Within r²SCAN, CuInSe2 (P-4m2) is found to have an energy relative to the I-42d structure of 2.42 meV/atom.
Within r²SCAN, S2Si (Pa-3) (remark: doubtful: it includes the strain energy of another functional's geometry) is found to have an energy relative to the I-42d structure of 560.8 meV/atom.
2H-S2Sn was studied in r2SCAN+D3(BJ) (remark: doubtful: it includes the strain energy of another functional's geometry), where its energy relative to the I-42d structure equals -101.0 meV/atom.
GeS2 (P42/nmc) was studied in DFT-LDA (remark: doubtful: it includes the strain energy of another functional's geometry), where its energy relative to the I-42d structure equals 21.79 meV/atom.
ZnGeAs2 (P-4m2) was studied in r²SCAN (remark: doubtful: it includes the strain energy of another functional's geometry), where its energy relative to the I-42d structure equals 26.54 meV/atom.
α-quartz SiO2 (P3221) was studied in r²SCAN, where its energy relative to the I-42d structure equals -5.80 meV/atom.
Within vdW-DF-C09, NaS2 (P-3m1) (remark: doubtful: it includes the strain energy of another functional's geometry) is found to have an energy relative to the I-42d structure of 753.1 meV/atom.
AgAlS2 (R3m) was studied in GGA-PBEsol, where its energy relative to the I-42d structure equals 45.78 meV/atom.